Computed values

- Ti3AlC (R-3m), Bi substituting for Ti, 1 in 21: DFT (PBEsol) substitution energy 5.0 eV
- ZrGe2O6 (P-31m, trigonal): DFT-LDA (remark: doubtful: it includes the strain energy of another functional's geometry) formation energy -2.6 eV per atom
- Mg3ZnSn2O8 (Imm2, orthorhombic), neutral vacant Mg site (Va_{Mg}) (6-fold site), 28-atom cell: r2SCAN meta-GGA net spin moment of the cell 2 μB, largest spin moment on one atom 0.472 μB
- α-sodium monouranate, (100) slab, 14.2 Å film: r2SCAN meta-GGA calculated smallest direct gap 1.860 eV
- Zr5CN4 (Immm, orthorhombic): r2SCAN+D3(BJ)-ATM formation energy -1.8 eV per atom
- Cu4Al (P2_1/m, monoclinic), (010) slab, 8.3 Å film: DFT (PBEsol) work function 4.9 eV
- BaPd2Ga (Pmmn, orthorhombic), (010) slab, 13.9 Å film: r2SCAN meta-GGA surface energy 1.0 J/m²
- Ir4NiCuGa2 (P4/mmm), neutral Cu vacancy, 32-atom cell, from the pure elements: MACE-MPA-0 (machine-learned potential) formation energy 0.9 eV
- AuCu (Pm-3m, cubic), (110) slab, 10.8 Å film: r2SCAN+SOC work function 4.9 eV
- CaLa2P (R-3m, rhombohedral), (11-20) slab, 4.0 Å film: HISS+SOC (remark: doubtful: it includes the strain energy of another functional's geometry) surface energy 0.8 J/m²
- gallium(III) antimonide (I-4m2, tetragonal), (100) slab, 13.6 Å film: r2SCAN meta-GGA mean distance to the nearest neighbour 2.807 Å, distance between the film's outermost nuclei 11.21 Å, shortest distance between two atoms 2.788 Å
- Mg2HgZnSe3S (Cm): DFT (PBEsol) hole mass (harmonic mean over directions) 0.307 m_e, shear modulus (Hill average) 17.97 GPa, Young's modulus (Hill average) 48.59 GPa, highest zone-centre vibration of the computed cell 332.9 cm⁻¹, energy of mixing from Mg2HgZnSe4 and Mg2HgZnS4 in the I-42m structure 2.981 meV/atom, Poisson's ratio (Hill average) 0.352
- RbLiSe (P4/nmm, tetragonal): PET-MAD-S 1.6 (machine-learned potential) formation energy -1.4 eV per atom
- Au5Zn2Al2 (C2/m), (010) surface, 8.7 Å film: HSE06 hybrid DFT work function 4.7 eV
- Ti2RhPdGa2 (P-6m2, hexagonal), neutral antisite Rh on the Ga sublattice (Rh_{Ga}) (next to 3 Pd, 2 Rh and 6 Ti), 36-atom cell: DFT (PBEsol) density of states within about 0.4 eV of the Fermi level 0.619 states/eV per atom
- ScNi4Au (F-43m, cubic): r2SCAN meta-GGA bulk modulus 183 GPa
- La2Pd2In (P4/mbm, tetragonal), neutral antisite La on the Pd sublattice (La_{Pd}), 30-atom cell, from the pure elements: DFT (PBEsol) formation energy 2.6 eV
- MnFe6Pt2Ni (P4mm, tetragonal), Co at the Fe position (Co_{Fe}) (next to 8 Fe and 4 Ni), 16.7% Co: HSE06 hybrid DFT density of states within about 0.4 eV of the Fermi level 0.395 states/eV per atom, spin polarisation near the Fermi level -45.45 %, net spin moment of the cell 23.59 μB, largest spin moment on one atom 3.946 μB
- Pb3Sn3Se2Te4 (Cm, monoclinic), Bi at the Pb position (Bi_{Pb}) (site 1 of 3), 1 in 9: EV93 calculated widest gap near the Fermi level 0.349 eV, calculated gap between filled and empty levels 0.000 eV
- CdGaSbTe (R3m), Sn substituting for Ga, 1 in 7: WC (remark: doubtful: it includes the strain energy of another functional's geometry) substitution energy 0.8 eV
- CaMg6Cu6 (C2/m, monoclinic), Zn at the Cu position (Zn_{Cu}) (site 2 of 2), 1 in 12: optB88-vdW density of states within about 0.4 eV of the Fermi level 0.398 states/eV per atom
- MgSnP (P4/nmm, tetragonal), (100) slab, 17.5 Å film: r2SCAN+SOC (remark: doubtful: it includes the strain energy of another functional's geometry) surface energy 0.5 J/m²
- V5InBC (Imm2, orthorhombic): MACE-MPA-0 (machine-learned potential) bulk modulus 173 GPa
- K3CrO8 (I-42m, tetragonal), Cs at the K position (Cs_{K}) (12-fold site), 1 in 6: r2SCAN meta-GGA net spin moment of the cell 2 μB, largest spin moment on one atom 1.121 μB